1. wet-etch step in which aqueous HF cleaves the Ge-H bond of SiGe (modeled as the cluster GeH(SiH$_{3}$)(OH)-H), associative attack at 1 molar etchant, with 3 more water molecules included explicitly: LC-ωPBE-D3(BJ)/SMD//B3LYP-D4 (remark: this method missed its lab check) Gibbs free energy of the reactant complex relative to the separated reactants at 25 °C 18.0 kJ/mol, free energy of TS1 with respect to the isolated reactants at 25 °C (Ge–F formation with 4 H transfers) 63.9 kJ/mol, ΔG(separated reactants → intermediate adduct) at 25 °C 12.9 kJ/mol, Gibbs free energy of TS2 (Ge–H cleavage and 4 H transfers) relative to the separated reactants at 25 °C 130.8 kJ/mol, G$_{rel}$ of the product complex (25 °C, reference: infinitely separated reactants) -4.1 kJ/mol
2. aqueous cleavage of the Sn-O bond of Sn(OH)3-OZn(OH)(H2O)2 (a cluster model of an oxide of In, Ga, Zn or Sn, such as IGZO or ITO) by HF, explicit solvation by 3 further H2O, 1 mol dm⁻³ etchant, mechanism in which the metal first coordinates the new ligand: PBE0-D3(BJ)/SMD//B3LYP-D4 (remark: this method missed its lab check; includes the metal's uptake of water; the metal may hold too few waters; forms with a further bridge, which can be much lower, were left out) Gibbs free energy of the reactant complex relative to the separated reactants at 25 °C -98.5 kJ/mol, activation free energy from the separated reactants to the first transition state (Sn–F bond formation) at 25 °C -60.8 kJ/mol, ΔG for forming the first intermediate, with the bond unbroken and a new non-water ligand on the metal, from the separate reactants at 25 °C -120.0 kJ/mol, Gibbs energy ΔG at 25 °C of transition state 2 (2 hydrogen transfers) referenced to infinitely separated reactants -72.4 kJ/mol, G(INT2) − G(separated reactants) at 25 °C (bond intact, new non-aqua ligand on the metal) -74.5 kJ/mol, free energy at 25 °C of the third activated complex (cleavage of the Sn-O bond) with the separated reactants taken as zero -70.0 kJ/mol
3. HF$_{2}$⁻-induced silicon–oxygen bond cleavage in Si(OH)$_{3}$–OB(OH)$_{3}$⁻ (a molecular model of borosilicate glass) in aqueous medium, associative attack at 1 molar etchant, with 3 more water molecules included explicitly: ωB97M-V/SMD//B3LYP-D4 (remark: this method missed its lab check; continuum solvation is poor at so high a charge) Gibbs free energy of the reactant complex relative to the separated reactants at 25 °C 6.8 kJ/mol, activation free energy from the separated reactants to the first transition state (Si–F bond formation) at 25 °C 53.7 kJ/mol, ΔG(separated reactants → intermediate adduct) at 25 °C 43.5 kJ/mol, Gibbs energy change from the separated reactants to transition state 2 (Si–O bond scission accompanied by 2 hydrogen transfers) at 25 °C 56.3 kJ/mol, G$_{rel}$ of the product complex (25 °C, reference: infinitely separated reactants) 4.8 kJ/mol
4. the aqueous cleavage of the Si-N bond of Si(OH)2-NH in the ring Si(OH)2NH(SiH2NH) (a cluster model of silicon nitride) by HF2⁻, 3 further explicit waters, etchant at 1 mol/L, associative path: ωB97M-V/C-PCM//B3LYP-D4 (remark: this method missed its lab check) Gibbs free energy of the reactant complex relative to the separated reactants at 25 °C 32.8 kJ/mol, activation free energy from the separated reactants to the first transition state (Si–F bond formation) at 25 °C 50.3 kJ/mol, ΔG(separated reactants → intermediate adduct) at 25 °C -60.6 kJ/mol, ΔG of TS2 vs. separated reactants (Si–N cleavage, 25 °C) -50.0 kJ/mol, G$_{rel}$ of the product complex (25 °C, reference: infinitely separated reactants) -102.0 kJ/mol
5. aqueous oxidation of the Si-Si bond of SiH2(OH)-SiH2BH3⁻ (a cluster model of boron-doped silicon) by peracetic acid, 3 more waters included explicitly, 1 mol dm⁻³ etchant, oxidation proceeds stepwise: ωB97M-V/SMD//B3LYP-D4 (remark: this method missed its lab check) Gibbs free energy of the reactant complex relative to the separated reactants at 25 °C 20.4 kJ/mol, activation free energy from the separated reactants to the first transition state (Si–O bond formation) at 25 °C 96.5 kJ/mol, ΔG(separated reactants → intermediate adduct) at 25 °C 40.8 kJ/mol, Gibbs energy of the second transition state relative to the separated reactants (2 Si-O bonds form, Si-Si breaks and O-O breaks, 25 °C) 91.2 kJ/mol, G$_{rel}$ of the product complex (25 °C, reference: infinitely separated reactants) -516.7 kJ/mol
6. Ge–F bond cleavage in [GeF$_{4}$-F]⁻ by OH⁻ in aqueous solution, associative attack at 1 molar etchant, with 3 more water molecules included explicitly: PBE0-D3(BJ)/SMD//B3LYP-D4 (remark: this method missed its lab check; continuum solvation is poor at so high a charge) Gibbs free energy of the reactant complex relative to the separated reactants at 25 °C 38.3 kJ/mol, Gibbs free energy of the first transition state (Ge-O bond formation and H transfer) relative to the separated reactants at 25 °C 45.7 kJ/mol, ΔG(separated reactants → intermediate adduct) at 25 °C -64.6 kJ/mol, ΔG of TS2 vs. separated reactants (Ge–F cleavage, 25 °C) -6.2 kJ/mol, G$_{rel}$ of the product complex (25 °C, reference: infinitely separated reactants) -45.3 kJ/mol
7. Si-Si bond cleavage in SiH$_{2}$(SiH$_{3}$)-SiH$_{3}$ (a cluster model of silicon) by NH$_{3}$ in aqueous solution, 3 additional explicit water molecules, 1 M etchant, direct pathway without adduct formation: PBE0-D3(BJ)/SMD//B3LYP-D4 (remark: this method missed its lab check) Gibbs free energy of the reactant complex relative to the separated reactants at 25 °C 31.4 kJ/mol, Gibbs energy at 25 °C of transition state 1 (Si–N formation with Si–Si scission) with respect to the infinitely separated reactants 141.9 kJ/mol, G(intermediate) − G(separated reactants) at 25 °C (bond broken, new group on the center) 139.7 kJ/mol, Gibbs energy ΔG at 25 °C of transition state 2 (2 hydrogen transfers) referenced to infinitely separated reactants 145.7 kJ/mol, G$_{rel}$ of the product complex (25 °C, reference: infinitely separated reactants) -3.4 kJ/mol
8. F⁻-induced Si–Ge bond scission in the SiGe model cluster SiH$_{3}$-GeH$_{3}$ in water, associative attack at 1 molar etchant, with 3 more water molecules included explicitly: DLPNO-CCSD(T)/CBS//B3LYP-D4 plus ωB97M-V/SMD solvation (remark: this method missed its lab check) Gibbs free energy of the reactant complex relative to the separated reactants at 25 °C 37.8 kJ/mol, activation free energy from the separated reactants to the first transition state (Si–F bond formation) at 25 °C 58.2 kJ/mol, relative free energy ΔG of the adduct IM1 at 25 °C (separated reactants taken as zero) 46.6 kJ/mol, ΔG(IM2) relative to isolated reactants (bond cleaved, new group on central atom, T = 25 °C) 62.1 kJ/mol, relative Gibbs energy of IM3 at 25 °C (bond broken, new group bound to the center, separated reactants = 0) 62.6 kJ/mol, TS4 Gibbs energy ΔG referenced to the separate reactants at 25 °C (transfer of hydrogen) 78.6 kJ/mol
9. cleavage of the Si–Si bond in the Si cluster model SiH(SiH$_{3}$)F-SiH$_{3}$ by aqueous OH⁻, associative attack at 1 molar etchant, with 3 more water molecules included explicitly: PBE0-D3(BJ)/SMD//B3LYP-D4 (remark: this method missed its lab check) Gibbs free energy of the reactant complex relative to the separated reactants at 25 °C 38.4 kJ/mol, relative free energy ΔG of the adduct IM1 at 25 °C (separated reactants taken as zero) -9.8 kJ/mol, Gibbs free energy of TS2 (Si–Si bond cleavage) relative to the separated reactants at 25 °C 10.0 kJ/mol, ΔG(IM2) relative to isolated reactants (bond cleaved, new group on central atom, T = 25 °C) 3.3 kJ/mol, G$_{rel}$ of the product complex (25 °C, reference: infinitely separated reactants) -93.8 kJ/mol
10. the aqueous cleavage of the Ge-Te bond of GeH2(OH)-TeGeH3 (a cluster model of GeTe) by HBr, 3 further explicit waters, etchant at 1 mol/L, its parts already together, direct path with no adduct: ωB97M-V/C-PCM//B3LYP-D4 (remark: this method missed its lab check) Gibbs free energy of the reactant complex relative to the separated reactants at 25 °C 21.4 kJ/mol, G$_{rel}$ of the product complex (25 °C, reference: infinitely separated reactants) 54.5 kJ/mol
11. the aqueous cleavage of the Si-Si bond of Si(OSiH3)(SiH3)(OH)-SiH3 (a cluster model of silicon with oxygen) by HF2⁻, 3 further explicit waters, etchant at 1 mol/L, associative path: r2SCAN-D4/SMD//B3LYP-D4 (remark: this method missed its lab check) Gibbs free energy of the reactant complex relative to the separated reactants at 25 °C 14.8 kJ/mol, free energy of TS1 with respect to the isolated reactants at 25 °C (Si–F formation with 2 H transfers) 30.6 kJ/mol, relative free energy ΔG of the adduct IM1 at 25 °C (separated reactants taken as zero) 27.5 kJ/mol, Gibbs free energy of TS2 (Si–Si bond cleavage) relative to the separated reactants at 25 °C 48.4 kJ/mol, ΔG(IM2) relative to isolated reactants (bond cleaved, new group on central atom, T = 25 °C) 30.7 kJ/mol, relative Gibbs energy of the third transition state (hydrogen transfer, 25 °C, separated reactants = 0) 30.9 kJ/mol
12. the aqueous cleavage of the Si-O bond of Si(CH3)2(CH2OC(O)(C(CH3)(=CH2)))-OCH3 by acid hydrolysis with H3O⁺, 3 further explicit waters, etchant at 1 mol/L, associative path: r2SCAN-D4/SMD//B3LYP-D4 (remark: this method missed its lab check) Gibbs free energy of the reactant complex relative to the separated reactants at 25 °C 14.3 kJ/mol, Gibbs free energy of the first transition state (Si-O bond formation and H transfer) relative to the separated reactants at 25 °C 56.8 kJ/mol, ΔG(separated reactants → intermediate adduct) at 25 °C 55.9 kJ/mol, G$_{rel}$ of transition state 2 (H transfer and Si–O bond rupture, 25 °C, zero at the isolated reactants) 54.9 kJ/mol, G$_{rel}$ of the product complex (25 °C, reference: infinitely separated reactants) 11.1 kJ/mol
13. the aqueous cleavage of the Ga-O bond of Ga(OH)2(H2O)-OSn(OH)3 (a cluster model of an oxide of In, Ga, Zn or Sn, such as IGZO or ITO) by OH⁻, 3 further explicit waters, etchant at 1 mol/L, hydrolysis: LC-ωPBE-D3(BJ)/SMD//B3LYP-D4 (remark: this method missed its lab check; includes the metal's uptake of water; the metal may hold too few waters; forms with a further bridge, which can be much lower, were left out) Gibbs free energy of the reactant complex relative to the separated reactants at 25 °C -106.7 kJ/mol, transition-state Gibbs energy with respect to the separated reactants (Ga–O scission, 25 °C) -83.0 kJ/mol, G$_{rel}$ of the product complex (25 °C, reference: infinitely separated reactants) -86.3 kJ/mol
14. Ge–Si oxidation by HO$_{2}$⁻(aq) in SiGe modeled as the Ge(OH)$_{2}$F-SiH$_{3}$ cluster, 3 more waters included explicitly, 1 mol dm⁻³ etchant, oxidation proceeds stepwise: ωB97M-V/SMD//B3LYP-D4 (remark: this method missed its lab check) Gibbs free energy of the reactant complex relative to the separated reactants at 25 °C -7.5 kJ/mol, relative free energy ΔG of the adduct IM1 at 25 °C (separated reactants taken as zero) -27.6 kJ/mol, Gibbs energy of the second transition state relative to the separated reactants (Si-O forms and Ge-O breaks, 25 °C) 8.0 kJ/mol, Gibbs energy of the second intermediate relative to the separated reactants (with the bond whole, 25 °C) -7.1 kJ/mol, free energy at 25 °C of the third activated complex (cleavage of the Ge-Si bond) with the separated reactants taken as zero -3.8 kJ/mol, Gibbs energy of the third intermediate relative to the separated reactants (with the bond broken and nothing in its place, 25 °C) -81.0 kJ/mol
15. the aqueous cleavage of the Si-N bond of Si(NHSiH3)(NH2)2-NHSiH3 (a cluster model of silicon nitride) by acid hydrolysis with H3O⁺, 3 further explicit waters, etchant at 1 mol/L, associative path: ωB97M-V/C-PCM//B3LYP-D4 (remark: this method missed its lab check) Gibbs free energy of the reactant complex relative to the separated reactants at 25 °C -18.0 kJ/mol, activation free energy from the separated reactants to the first transition state (Si–O bond formation) at 25 °C -2.9 kJ/mol, relative free energy ΔG of the adduct IM1 at 25 °C (separated reactants taken as zero) -13.1 kJ/mol, Gibbs energy ΔG at 25 °C of transition state 2 (3 hydrogen transfers) referenced to infinitely separated reactants 6.8 kJ/mol, relative Gibbs energy of the adduct INT2 (25 °C, separated reactants as zero) -55.4 kJ/mol, Int3 adduct free energy vs. free reactants (25 °C) 10.5 kJ/mol
16. Si–N bond cleavage by F⁻ in the silicon nitride cluster model Si(NH$_{2}$)$_{2}$F-NHSiH$_{3}$ in aqueous solution, associative attack at 1 molar etchant, with 4 more water molecules included explicitly: ωB97M-V/SMD//B3LYP-D4 (remark: this method missed its lab check) Gibbs free energy of the reactant complex relative to the separated reactants at 25 °C 21.6 kJ/mol, Gibbs free energy of the first transition state (Si-O bond formation and H transfer) relative to the separated reactants at 25 °C 63.9 kJ/mol, relative free energy ΔG of the adduct IM1 at 25 °C (separated reactants taken as zero) 45.0 kJ/mol, Gibbs energy ΔG at 25 °C of transition state 2 (2 hydrogen transfers) referenced to infinitely separated reactants 60.0 kJ/mol, relative Gibbs energy of the adduct INT2 (25 °C, separated reactants as zero) -25.1 kJ/mol, free energy of the Si–F bond-forming transition state TS3 relative to the isolated reactants at 25 °C 42.4 kJ/mol
17. aqueous cleavage of the Si-H bond of Si(OSiH3)2(SiH3)-H (a cluster model of silicon's native oxide) by water, associative pathway in pure water, 3 extra explicit H2O: r2SCAN-D4/SMD//B3LYP-D4 (remark: this method missed its lab check) Gibbs free energy of the reactant complex relative to the separated reactants at 25 °C 26.9 kJ/mol, free energy of TS1 with respect to the isolated reactants at 25 °C (Si–O formation with 2 H transfers) 72.2 kJ/mol, ΔG(separated reactants → intermediate adduct) at 25 °C 65.0 kJ/mol, Gibbs free energy of TS2 (Si–H cleavage and 2 H transfers) relative to the separated reactants at 25 °C 73.0 kJ/mol, G$_{rel}$ of the product complex (25 °C, reference: infinitely separated reactants) -82.3 kJ/mol
18. Si-Si cleavage reaction between F⁻(aq) and the Si(OH)$_{3}$-SiH$_{3}$ cluster model of silicon, associative attack at 1 molar etchant, with 3 more water molecules included explicitly: ωB97M-V/SMD//B3LYP-D4 (remark: this method missed its lab check) Gibbs free energy of the reactant complex relative to the separated reactants at 25 °C 13.2 kJ/mol, activation free energy from the separated reactants to the first transition state (Si–F bond formation) at 25 °C 40.2 kJ/mol, relative free energy ΔG of the adduct IM1 at 25 °C (separated reactants taken as zero) 27.3 kJ/mol, Gibbs free energy of TS2 (Si–Si bond cleavage) relative to the separated reactants at 25 °C 46.8 kJ/mol, ΔG(IM2) relative to isolated reactants (bond cleaved, new group on central atom, T = 25 °C) 19.0 kJ/mol, relative Gibbs energy of the third transition state (hydrogen transfer, 25 °C, separated reactants = 0) 22.2 kJ/mol
19. aqueous cleavage of the Si-O bond of Si(OH)3-OH by water (helped by H3PO4), associative attack at 1 molar etchant, with 3 more water molecules included explicitly: r2SCAN-D4/SMD//B3LYP-D4 (remark: this method missed its lab check) Gibbs free energy of the reactant complex relative to the separated reactants at 25 °C 13.8 kJ/mol, relative free energy ΔG of the adduct IM1 at 25 °C (separated reactants taken as zero) 68.1 kJ/mol, relative Gibbs energy of the adduct INT2 (25 °C, separated reactants as zero) 61.4 kJ/mol, G$_{rel}$ of the product complex (25 °C, reference: infinitely separated reactants) 10.6 kJ/mol
20. aqueous-phase acidic hydrolysis of the silicon–nitrogen bond by H$_{3}$O⁺ in silicon nitride modeled as the Si(OH)$_{3}$-NH$_{2}$ cluster, associative attack at 1 molar etchant, with 4 more water molecules included explicitly: DLPNO-CCSD(T)/CBS//B3LYP-D4 plus ωB97M-V/SMD solvation (remark: this method missed its lab check) Gibbs free energy of the reactant complex relative to the separated reactants at 25 °C -16.2 kJ/mol, activation free energy from the separated reactants to the first transition state (Si–O bond formation) at 25 °C -3.6 kJ/mol, relative free energy ΔG of the adduct IM1 at 25 °C (separated reactants taken as zero) -23.6 kJ/mol, relative Gibbs energy of the adduct INT2 (25 °C, separated reactants as zero) -3.4 kJ/mol, free energy at 25 °C of the third activated complex (cleavage of the Si-N bond) with the separated reactants taken as zero 9.9 kJ/mol, G$_{rel}$ of the product complex (25 °C, reference: infinitely separated reactants) -79.6 kJ/mol
21. the aqueous cleavage of the Ge-Ge bond of GeH2(GeH3)-GeH3 (a cluster model of germanium) by F⁻ with NH4⁺, 3 further explicit waters, etchant at 1 mol/L, its parts already together, direct path with no adduct: LC-ωPBE-D3(BJ)/SMD//B3LYP-D4 (remark: this method missed its lab check) Gibbs free energy of the reactant complex relative to the separated reactants at 25 °C 21.1 kJ/mol, Gibbs energy of the first intermediate relative to the separated reactants (with the bond broken and a new group on the center, 25 °C) 157.6 kJ/mol, ΔG(IM2) relative to isolated reactants (bond cleaved, new group on central atom, T = 25 °C) 157.1 kJ/mol, relative Gibbs energy of the third transition state (hydrogen transfer, 25 °C, separated reactants = 0) 165.1 kJ/mol, G$_{rel}$ of the product complex (25 °C, reference: infinitely separated reactants) 70.3 kJ/mol
22. V–O bond cleavage in VO(OH)$_{2}$-OVO(OH)$_{2}$ (a cluster model of V$_{2}$O$_{5}$) by H$_{3}$PO$_{4}$ in aqueous solution, explicit solvation by 3 further H2O, 1 mol dm⁻³ etchant, mechanism in which the metal first coordinates the new ligand: ωB97M-V/SMD//B3LYP-D4 (remark: this method missed its lab check; includes the metal's uptake of water; the metal may hold too few waters; forms with a further bridge, which can be much lower, were left out) Gibbs free energy of the reactant complex relative to the separated reactants at 25 °C 36.1 kJ/mol, activation free energy from the separated reactants to the first transition state (V–O bond formation) at 25 °C 41.7 kJ/mol, ΔG for forming the first intermediate, with the bond unbroken and a new non-water ligand on the metal, from the separate reactants at 25 °C 5.8 kJ/mol, G(INT2) − G(separated reactants) at 25 °C (bond intact, new non-aqua ligand on the metal) 37.4 kJ/mol, free energy at 25 °C of the third activated complex (cleavage of the V-O bond) with the separated reactants taken as zero 49.2 kJ/mol, G$_{rel}$ of the product complex (25 °C, reference: infinitely separated reactants) 33.3 kJ/mol
23. aqueous cleavage of the Hf-O bond of Hf(OH)3-OAl(OH)2(H2O) (a cluster model of doped or mixed HfO2) by HF with H3O⁺, 1 M pre-complexed etchant, +3 explicit H2O, new metal-ligand bond forms first: ωB97M-V/C-PCM//B3LYP-D4 (remark: this method missed its lab check; includes the metal's uptake of water; the metal may hold too few waters; forms with a further bridge, which can be much lower, were left out) Gibbs free energy of the reactant complex relative to the separated reactants at 25 °C -129.7 kJ/mol, activation free energy from the separated reactants to the first transition state (Hf–F bond formation) at 25 °C -82.9 kJ/mol, free energy at 25 °C of the intermediate with the bond unbroken and a new non-aqua ligand on the metal centre, relative to the isolated reactants -181.5 kJ/mol, ΔG of TS2 vs. separated reactants (Hf–O cleavage, 25 °C) -133.1 kJ/mol, G$_{rel}$ of the product complex (25 °C, reference: infinitely separated reactants) -168.0 kJ/mol
24. Si(GeH$_{3}$)F$_{2}$-H + H2O (aqueous Si-H cleavage, SiGe cluster model), associative pathway in pure water, 3 extra explicit H2O: ωB97M-V/SMD//B3LYP-D4 (remark: this method missed its lab check) Gibbs free energy of the reactant complex relative to the separated reactants at 25 °C 19.2 kJ/mol, free energy of TS1 with respect to the isolated reactants at 25 °C (Si–O formation with 2 H transfers) 49.9 kJ/mol, ΔG(separated reactants → intermediate adduct) at 25 °C 27.8 kJ/mol, ΔG(separated reactants → TS2) for Si–H bond cleavage with transfer of H at 25 °C 66.6 kJ/mol, G$_{rel}$ of the product complex (25 °C, reference: infinitely separated reactants) -83.1 kJ/mol
25. rupture of the Si–O linkage of Si(OH)$_{3}$-OSiH$_{3}$ (a molecular model of SiO$_{2}$) on attack by HF together with H$_{3}$PO$_{4}$ in water, 1 M pre-complexed etchant, +3 explicit H2O, associative route: LC-ωPBE-D3(BJ)/SMD//B3LYP-D4 (remark: this method missed its lab check) Gibbs free energy of the reactant complex relative to the separated reactants at 25 °C 14.7 kJ/mol, activation free energy from the separated reactants to the first transition state (Si–F bond formation) at 25 °C 52.8 kJ/mol, relative free energy ΔG of the adduct IM1 at 25 °C (separated reactants taken as zero) 32.2 kJ/mol, relative Gibbs energy of the adduct INT2 (25 °C, separated reactants as zero) 44.0 kJ/mol, G$_{rel}$ of the product complex (25 °C, reference: infinitely separated reactants) 25.3 kJ/mol
26. Ge(GeH$_{3}$)(OH)$_{2}$-H + HO$_{2}$⁻ reaction (aqueous Ge–H oxidation, Ge cluster model), 3 more waters included explicitly, 1 mol dm⁻³ etchant, oxidation proceeds stepwise: ωB97M-V/C-PCM//B3LYP-D4 (remark: this method missed its lab check) Gibbs free energy of the reactant complex relative to the separated reactants at 25 °C 6.6 kJ/mol, Gibbs free energy of the first transition state (Ge-O bond formation and H transfer) relative to the separated reactants at 25 °C 15.6 kJ/mol, ΔG(separated reactants → intermediate adduct) at 25 °C 1.1 kJ/mol, G$_{rel}$ of the product complex (25 °C, reference: infinitely separated reactants) -372.4 kJ/mol
27. aqueous oxidation of the Si-Si bond of SiH(GeH3)2-SiH3 (a cluster model of SiGe) by peracetic acid, microsolvated by 3 additional waters, 1 mol/L etchant, concerted oxidation: r2SCAN-D4/SMD//B3LYP-D4 (remark: this method missed its lab check) Gibbs free energy of the reactant complex relative to the separated reactants at 25 °C 25.0 kJ/mol, Gibbs energy of the transition state relative to the separated reactants (2 Si-O bonds form, Si-Si breaks, O-O breaks and 2 H transfers, 25 °C) 74.1 kJ/mol, G$_{rel}$ of the product complex (25 °C, reference: infinitely separated reactants) -441.5 kJ/mol
28. wet-etch step in which aqueous HF$_{2}$⁻ breaks the Si-H bond of SiGe (modeled as the cluster SiH$_{2}$(GeH$_{3}$)-H), associative attack at 1 molar etchant, with 3 more water molecules included explicitly: PBE0-D3(BJ)/SMD//B3LYP-D4 (remark: this method missed its lab check) Gibbs free energy of the reactant complex relative to the separated reactants at 25 °C 29.5 kJ/mol, activation free energy from the separated reactants to the first transition state (Si–F bond formation) at 25 °C 63.7 kJ/mol, ΔG(separated reactants → intermediate adduct) at 25 °C 56.5 kJ/mol, ΔG(separated reactants → TS2) for Si–H bond cleavage with transfer of H at 25 °C 72.6 kJ/mol, G$_{rel}$ of the product complex (25 °C, reference: infinitely separated reactants) -33.4 kJ/mol
29. the aqueous cleavage of the Si-Si bond of SiH3-SiH3 (a cluster model of silicon) by F⁻, 3 further explicit waters, etchant at 1 mol/L, associative path: LC-ωPBE-D3(BJ)/SMD//B3LYP-D4 (remark: this method missed its lab check) Gibbs free energy of the reactant complex relative to the separated reactants at 25 °C 32.5 kJ/mol, activation free energy from the separated reactants to the first transition state (Si–F bond formation) at 25 °C 64.7 kJ/mol, relative free energy ΔG of the adduct IM1 at 25 °C (separated reactants taken as zero) 64.3 kJ/mol, ΔG(IM2) relative to isolated reactants (bond cleaved, new group on central atom, T = 25 °C) 108.8 kJ/mol, relative Gibbs energy of IM3 at 25 °C (bond broken, new group bound to the center, separated reactants = 0) 100.2 kJ/mol, TS4 Gibbs energy ΔG referenced to the separate reactants at 25 °C (transfer of hydrogen) 104.5 kJ/mol
30. the aqueous cleavage of the Si-O bond of SiF3-OSO2OH (a cluster model of SiO2 in sulfuric acid) by HF, 3 further explicit waters, etchant at 1 mol/L, associative path: ωB97M-V/C-PCM//B3LYP-D4 (remark: this method missed its lab check) Gibbs free energy of the reactant complex relative to the separated reactants at 25 °C -21.8 kJ/mol, free energy of TS1 with respect to the isolated reactants at 25 °C (Si–F formation with 2 H transfers) 6.8 kJ/mol, ΔG(separated reactants → intermediate adduct) at 25 °C -18.7 kJ/mol, G$_{rel}$ of the product complex (25 °C, reference: infinitely separated reactants) -18.6 kJ/mol
31. Sn(OH)$_{3}$–OSn(OH)$_{3}$ + H$_{3}$O⁺(aq) (Sn–O acid hydrolysis, SnO$_{2}$ cluster model), 6 extra explicit H2O, [etchant] = 1 M, hydrolysis pathway: PBE0-D3(BJ)/SMD//B3LYP-D4 (remark: this method missed its lab check; includes the metal's uptake of water; the metal may hold too few waters; forms with a further bridge, which can be much lower, were left out) Gibbs free energy of the reactant complex relative to the separated reactants at 25 °C -80.7 kJ/mol, transition-state Gibbs energy with respect to the separated reactants (Sn–O scission, 25 °C) -42.4 kJ/mol, G$_{rel}$ of the product complex (25 °C, reference: infinitely separated reactants) -44.1 kJ/mol
32. aqueous cleavage of the Sn-O bond of Sn(CH3)(OH)2-OSn(OH)2CH3 (a cluster model of a tin-oxo resist) by water (helped by NH3), 3 extra explicit H2O, [etchant] = 1 M, hydrolysis pathway: LC-ωPBE-D3(BJ)/SMD//B3LYP-D4 (remark: this method missed its lab check; includes the metal's uptake of water; the metal may hold too few waters; forms with a further bridge, which can be much lower, were left out) Gibbs free energy of the reactant complex relative to the separated reactants at 25 °C -17.8 kJ/mol, G$_{rel}$ of the product complex (25 °C, reference: infinitely separated reactants) -12.6 kJ/mol